DFT results

Crystal & Symmetry & Functional & Remark & Result \\
\hline
CdAlSiAs$_{3}$ & Cm & r2SCAN+rVV10 & - & formation energy from the elements -0.30 eV per atom \\
InSbS3 & R3m & r2SCAN+rVV10 & without LO-TO splitting & ω$_{max}$(Γ) 295 1/cm \\
PbTi$_{3}$O$_{7}$ & P2$_{1}$/m & DD-r2SCANH with spin-orbit coupling & - & DD-r²SCANH E$_{g}$(min. direct) − E$_{g}$(fundamental) 0.36 eV \\
A15 Ta$_{3}$Sb & - & DFT-r2SCAN & - & total magnetic moment per atom 0.00 μ_B/atom \\